First-principles data

hexagonal silver oxide in P3̄m1 was studied in DFT-PBEsol (remark: doubtful: it includes the strain energy of another functional's geometry), where its formation enthalpy equals 0.00 eV atom⁻¹. In the lab, Ag2O (Pn-3m) shows a formation enthalpy of -31.1 kJ/mol (298.15 K).

Within DFT-PBEsol, ordered Si₀.₅Ge₂.₅N₄ in I4̄ (remark: doubtful) is found to have a formation enthalpy of -0.28 eV atom⁻¹.